FeOSe2Y (C2/m, no. 12) | AM05+U | magnetic moment per atom 0.61 μB per atom
TiPt2Se4Te2 (P-3m1) | DFT-HSE06 | magnetic moment per atom 0.02 μB per atom
CoS2Ti (P-31m, no. 162) | PBEsol+SOC | magnetic moment per atom 0.57 μB per atom
AlFeLa2O6 (I4/m, no. 87), +3% biaxial strain parallel to (001) | DFT-PBEsol (remark: not the ground state; doubtful: two programs disagree under PBEsol) | magnetic moment per atom 0.50 μB per atom
CoCrFePb (F-43m, no. 216) | PBEsol+SOC | magnetic moment per atom 0.77 μB per atom
Ge4Ni2VZr (P4mm, no. 99) | DFT (LDA) | magnetic moment per atom 0.00 μB per atom
CuC4N2H4Cl2 (C2/m, no. 12) | rVV10 | magnetic moment per atom 0.08 μB per atom
As2EuMg2 (P-3m1, no. 164), -0.5% biaxial strain parallel to (0001) | PBEsol+D3(BJ)+U | magnetic moment per atom 1.40 μB per atom
Co2GeNi2Pb (P4mm, no. 99) | DFT-PBEsol | magnetic moment per atom 0.22 μB per atom
CrFeNi3Pd (R3m, no. 160) | DFT-PBEsol (remark: not the ground state) | magnetic moment per atom 1.17 μB per atom
NaErSe2 (R-3m) | HSE12s | magnetic moment per atom 0.75 μB per atom
Al2Fe3Ga (P4/mmm, no. 123), -2.4% biaxial strain parallel to (001) | DFT-r2SCAN (remark: doubtful: it relaxed to a cell whose proportions differ from the given one's by over 8%) | magnetic moment per atom 1.00 μB per atom